compound  space group  method  result
BCa2Pt6Zn  R-3m  DFT-r2SCAN  colour CIELAB (L*) 78; colour CIELAB (a*) 3; colour CIELAB (b*) -1; colour CIELAB (C*) 3
AgF4Pt  I4/mcm  DFT-r2SCAN  density 7.45 g/cm³
Pu3Te8Tl3U  R-3m  r²SCAN+rVV10  formation energy -1.01 eV per atom
CaMo2O11Se2  P-1  r²SCAN+rVV10  shear modulus 28.6 GPa; Young's modulus 70.3 GPa; Poisson ratio 0.23; density 4.22 g/cm³; hydrostatic bulk modulus 34.1 GPa; universal anisotropy index 2.3